Within optB88-vdW, rhombohedral Li₉P₂N (R3̄m) (remark: doubtful: it includes the strain energy of another functional's geometry) is found to have a mixing enthalpy with respect to P6/mmm Li₃N and P6/mmm Li₃P of 38.00 meV atom⁻¹.